DFT results

Crystal & Space group & Theory & Remark & Energy of formation [eV per atom] \\
\hline
PbAlRe & #107 & DFT-HSE06 & - & 0.28 \\
LiAgB2O4 & I-4 & DFT-PBEsol & - & -1.88 \\
Mg4Cd2S5Se & #160 & DFT-r2SCAN & - & -1.35 \\
SnHfO3 & R3m & r2SCAN+rVV10 & - & -2.76 \\
YBa3 & #65 & DFT-PBEsol & - & 0.17 \\
Sc2TiN & Immm & PET-OMAD-S (machine-learned potential) & - & -1.04 \\
ZnAu2SiSe4 & #82 & DFT-r2SCAN & - & -0.30 \\
SnSi5C6 & P3m1 & PET-OMat-S (machine-learned potential) & - & 0.01 \\
HgCd4SeTe4 & #119 & PET-OMAD-S (machine-learned potential) & - & -0.36 \\
Bi2S2Se & #160 & rev-vdW-DF2 & - & -0.45 \\
Bi4Mg4Rb2KCs & #107 & DFT-r2SCAN & - & -0.62 \\
RuW2TiN2 & #44 & DFT-PBEsol & - & -0.52 \\
Zn4Mg3Te7 & #160 & DFT-r2SCAN & - & -0.76 \\
Al2Cd & #225 & RPA@r2SCAN & - & 0.24 \\
AuRb3Cl2 & #71 & PET-OMAD-S (machine-learned potential) & - & -1.31 \\
KP3 & #140 & DFT-PBEsol & - & 0.17 \\
AuTa & #129 & RPA@r2SCAN & - & -0.07 \\
SrZn3S4 & P4/mmm & DFT-r2SCAN & - & -0.98 \\
Ag2NbZr3 & #123 & r2SCAN-L & - & 0.03 \\
Ni2RbCs3O4 & #38 & DFT-r2SCAN & - & -1.30 \\
Ta3B4 & #71 & LAK & doubtful: it includes the strain energy of another functional's geometry & -0.78 \\
AgGeSiP3 & #8 & DFT-HSE06 & - & -0.08 \\
RhIrScMg & #216 & mBEEF & - & -0.80 \\
Hf2N2O & C2/m & DFT-PBEsol & - & -2.22 \\